Computed values

Calculations on tetragonal intermetallic SrAg₉Al₂ [#141] with r²SCAN yield a nearest neighbours (Ag–Al) of 2.70 Å and a nearest neighbours (Sr–Ag) of 3.50 Å.

With r²SCAN, we obtain for hexagonal intermetallic Ag₃Sn [#187] a nearest neighbours (Ag–Ag) of 2.87 Å and a nearest neighbours (Ag–Sn) of 3.07 Å.

Calculations on orthorhombic intermetallic Sc₃Mg [#71] with r²SCAN yield a nearest neighbours (Sc–Mg) of 3.06 Å.

Calculations on orthorhombic LiGd₂AsS₂ [#71] with r²SCAN yield a nearest neighbours (Li–As) of 2.76 Å and a nearest neighbours (Gd–S) of 2.77 Å.

With r2SCAN+U, we obtain for trirutile-type lithium hexafluoromolybdate(IV) [#136] a nearest neighbours (Mo–F) of 1.95 Å and a nearest neighbours (Li–F) of 2.00 Å.

With r2SCAN+U, we obtain for Na2PuO4 [Pbam] a nearest neighbours (Pu–O) of 1.87 Å and a nearest neighbours (Na–O) of 2.33 Å.

With r²SCAN, we obtain for orthorhombic tantalum chromium silicide (Ta₃Cr₈Si₈) [#62] a nearest neighbours (Cr–Cr) of 2.35 Å, a nearest neighbours (Cr–Si) of 2.37 Å and a nearest neighbours (Ta–Si) of 2.55 Å.

Calculations on CaPbSn2S4 [P2/m] with r2SCAN+rVV10 yield a nearest neighbours (Ca–S) of 2.86 Å, a nearest neighbours (Sn–S) of 2.87 Å and a nearest neighbours (Pb–S) of 2.95 Å.